Simulation summary

We ran r²SCAN on RbSrMg4 in F-43m (remark: doubtful) and found that its near-Fermi-level density of states (DOS, window half-width ≈ 0.2 eV) is 0.771 states/eV per atom.

We ran MS-PBEl on Al1 Ga1 K2 Se4 in #82 and found that its m_e* is 0.36 mₑ.

When Al1 As1 B3 N3 in #8 is calculated with PBEsol, the transverse elastic wave velocity in the polycrystal is 6.051 km/s and the elastic-constant Debye temperature T_D is 968.6 K.

When Au1 Cu5 Pt2 in #139 is calculated with HSE06, the near-Fermi-level density of states (DOS, window half-width ≈ 0.2 eV) is 0.217 states/eV per atom.

When Ca2 Mg1 O4 Sr1 in #65 is calculated with LDA (remark: doubtful: it includes the strain energy of another functional's geometry), the enthalpy of formation is -3.16 eV/atom.

When Cd5 Mg1 in #189 is calculated with PBEsol, the volume is 20.7 Å^3/atom.

We ran r²SCAN on C1 N3 Ru1 Ti3 in #25 and found that its near-Fermi-level density of states (DOS, window half-width ≈ 0.2 eV) is 0.288 states/eV per atom.

We ran PBEsol on Ni1 Si2 Y2 Zn1 in #25 (at 2.5 GPa) (remark: doubtful: it relaxed to a cell whose proportions differ from the given one's by over 8%) and found that its minimum optical phonon frequency ω_min at the Γ point (imaginary modes negative) is 115.0 cm⁻¹.